a Si vacancy near the interface of SiO2 on Si0.75Ge0.25(110) strained to Si (6.5 Å into the Si0.75Ge0.25 from interface 2, at a site bonded to 2 Ge + 2 Si) was studied in hybrid DFT (HSE06) (remark: one site in one model; this method missed its lab check), where its vertical level above valence band of Si0.75Ge0.25 (charge 0 to -1) equals 0.80 eV, its relaxation energy after the vertical transition (charge 0 to -1) equals 0.21 eV, its vertical level above valence band of Si0.75Ge0.25 (charge -1 to 0) equals 0.37 eV, its relaxation energy after the vertical transition (charge -1 to 0) equals 0.23 eV and its mass-weighted displacement ΔQ between the charge states (0/-1) equals 4.1 amu^½ Å.